Antimony diffusion by exchange with a vacancy in tantalum heminitride (Ta$_2$N) [P$\bar{3}$1m] (substitutional on the Ta site, paired with V_Ta) was studied in optB86b-vdW on r2SCAN geometries (remark: not checked against measurements; activation energies built on it missed their lab check), where its barrier to migration parallel to the (001) plane equals 4.20 eV, its upper-bound activation energy for migration in three dimensions equals 4.38 eV and its maximum saddle-point energy of the dopant-moving jumps, with the lowest dopant–vacancy pair as zero equals 3.98 eV.

Within optB86b-vdW on r2SCAN geometries, Os migration by the interstitial mechanism in NiSi2 [Fm-3m] (remark: not checked against measurements) is found to have a migration barrier in all three dimensions of 3.96 eV and a transition-state solution energy of Os, highest saddle, vs. elemental bulk Os of 4.70 eV.

Within optB86b-vdW on r2SCAN geometries, Sb migration by the vacancy mechanism in Ta2C [P-3m1] (on Ta's site, paired with a vacancy of Ta) (remark: not checked against measurements; activation energies built on it missed their lab check) is found to have a barrier to migration parallel to the (001) plane of 4.96 eV, an upper-bound activation energy for migration in three dimensions of 6.61 eV and a maximum saddle-point energy of the dopant-moving jumps, with the lowest dopant–vacancy pair as zero of 4.96 eV.

Within RPBE on r2SCAN geometries, Cu migration by the vacancy mechanism in RuSi [Pm-3m] (on Si's site, paired with a vacancy of Si) (remark: not checked against measurements; activation energies built on it missed their lab check) is found to have a migration barrier in all three dimensions of 1.99 eV and a maximum saddle-point energy of the dopant-moving jumps, with the lowest dopant–vacancy pair as zero of 1.99 eV.